Computed values

r²SCAN+rVV10 gives a surface Si atom (bonded to 4 Ni and Si, and to F of the adsorbate; 0.1 Å above the adsorbate-free surface's top heavy atom; one of 3 alike) beside reacted SF6 (split into F3S (on Ni) and 3 × F (on Si)) on bare NiSi (010) substrate (Pnma axes, b < a, c) (adsorbate coverage of 0.89 per nm²) (remark: the thin slab distorts; the surface is metastable, as it has a lower form; other products may be lower) a shortest Si–Ni bond length of 2.27 Å, a longest Si–Ni bond of 2.42 Å, a Si–Si bond length of 2.51 Å and a Si–F bond length to the adsorbate of 1.61 Å.
PBE0-D3(BJ) on r²SCAN+rVV10 geometries predicts that the reaction Si-O + NH3 → Si-NH2 + H-O of one molecule with one Si-O bond in borophosphosilicate glass with three B and two P to 14 Si (modelled as Si28B6P4O75) (at one 1.65 Å bond picked for a low product, with the attacked Si bonded to 4 O, and the leaving O to 1 P and 1 Si at an angle of 137° to the bond) (remark: the glass is a bond-switching model) has a calculated band gap at Γ of the host cell before the molecule is added of 7.73 eV, a calculated Γ-point band gap of the supercell in the pre-reaction complex of 7.62 eV, a calculated HOMO–LUMO gap of the transition-state cell at Γ of 6.56 eV and a calculated Γ-point band gap of the product supercell of 6.72 eV.
DD-PBE0 gives oxygen vacancy (V_O) in amorphous indium gallium zinc oxide with In:Ga:Zn = 3:1:2 (N = 168 atoms, sample 2, EF − E_CBM = 0, with respect to ½O2) (remark: a learned potential made the glass; not checked against measurements) a formation energy of the energetically most favourable site, charge +2 of 2.29 eV and a formation energy of the energetically most favourable site, charge 0 of 2.24 eV.
LAK on r²SCAN geometries predicts that an O atom (bonded to 2 In, 1 Ga and 1 Zn; 3.64 Å from the defect) at interstitial H (charge -1; as H on metal; nearest metals Zn at 1.7 Å, In at 2.1 Å, Zn at 2.9 Å, Ga at 3.0 Å and In at 3.2 Å) in amorphous InGaZnO4 (a-InGaZnO4) (remark: such values missed their lab check; a learned potential made the glass; usually not the lowest form at this charge; includes a lasting rearrangement of the glass; the sign means little, as η is near 1) has a ¹⁷O quadrupolar coupling constant C_Q of -2.12 MHz.
r²SCAN on r²SCAN+rVV10 geometries predicts that a C atom (bonded to 3 H and Si; one of 2 alike) of intact adsorbed SiMe2(NMe2)2 on bare CoSi2(111) slab whose topmost trilayer is Si–Co–Si (adsorbate coverage of 0.91 per nm²) (remark: the hole is probably overscreened in this small cell) has a C Bader charge (core-hole state, incl. hole charge) of -1.46 e and a core-hole-induced increase in the adsorbate's Bader electron count (overestimates CT) of 0.39.
r²SCAN on HSE06 geometries gives Ge on Si's site next to interstitial O in alpha-quartz SiO2 (P3221) (charge -1, spin 1/2, about C1 symmetry, nucleus: O with 2 Si at 1.59 to 1.62 Å, 4.49 Å from the atom with the most spin) a ¹⁷O quadrupole coupling constant of -5.65 MHz and an atomic spin population (Voronoi partitioning) of 0.016 electrons.
PBE0-D3(BJ)//ωB97X-D3(BJ) gives the dissociative attachment process e + SbCl2Br → Br⁻ + SbCl2 in the gas phase (remark: not checked against measurements) a thermochemical reaction threshold ΔE(0 K) of -0.44 eV.
harmonic transition-state theory on RPBE//rev-vdW-DF2 gives Mo(CH3)Cl2* → Mo(CH3)Cl* + Cl* on Mo(110) a log10 of the forward rate constant in s⁻¹ at 200 °C of 13.0, a log10 of the forward rate constant in s⁻¹ at 300 °C of 13.1, a log10 of the forward rate constant in s⁻¹ at 400 °C of 13.1 and a log10(k_rev/s⁻¹) at 300 °C, per site at unit coverages of 3.6.
optB88-vdW//rev-vdW-DF2 gives the reaction 1/2 [RuCl2(CO)3]2(g) + 1/3 B2H6(g) → Ru(s) + 2/3 BCl3(g) + 3 CO(g) + H2(g) (remark: this method missed its lab check, putting depositions too far uphill) an electronic energy of reaction of 2.29 eV, a reaction free energy at 200 °C with each gas at 1 bar of -0.60 eV, a reaction free energy at 300 °C with each gas at 1 bar of -1.14 eV and a reaction free energy at 400 °C with each gas at 1 bar of -1.66 eV.
r2SCAN predicts that interstitial Ru at the Lomer edge dislocation in Si (Fd-3m) (Burgers vector 1/2⟨110⟩, line along ⟨110⟩, glide plane (001), core structure: 5/7 ring, one defect per 15.4 Å of line) (remark: the crystal between the cell's cores is strongly sheared) has a dNN(Ru) at the dislocation core, q = 0 of 2.28 Å, a q_Löwdin(Ru) at the dislocation core, defect charge q = 0 of 0.13 e, a lowest-energy site to core center distance (q = 0) of 4.3 Å and an excess Voronoi cell volume in the defect-free core at its preferred segregation site (charge state 0) of -3.1 %.
PBE0-D3(BJ)//ωB97X-D3(BJ) predicts that the gas-phase electron–RuOBr4 collision process yielding the RuOBr3⁺ fragment ion, a neutral Br atom and 2 free electrons (remark: not checked against measurements) has a thermochemical reaction threshold ΔE(0 K) of 10.29 eV.
r²SCAN+rVV10 gives the reaction AsH3(g) + CH3* → AsH2* + CH4(g) (exchange with a surface group; the molecule's H atom bonds to the surface group's C atom, and the rest of the molecule stays on the surface) at a surface Ga atom at the trench's edge on GaAs (001) (beta2(2x4) reconstruction, otherwise clean) (adjacent As-H group, surface supercell of 2.55 nm²) a zero-point energy correction to the activation energy from the adsorbed state of -0.08 eV, a zero-point vibrational contribution to the energy of the activated complex, relative to the separated reactants of -0.03 eV, a ZPE contribution to the adsorption energy of the precursor state before reaction of 0.05 eV and a ZPE correction to the reaction energy, separated reactants → separated products of 0.06 eV.